| Crystal | Space group | Theory | Result | experiment |
|---|---|---|---|---|
| CsGeI₃ (cesium triiodogermanate) | R3m, no. 160 | QSGW | calculated VBM–CBM gap 1.7 eV | band gap = 1.6 eV |
| PrScO₃ (praseodymium scandium oxide) | Cmcm, no. 63 | r2SCAN | formation energy -3.7 eV per atom | - |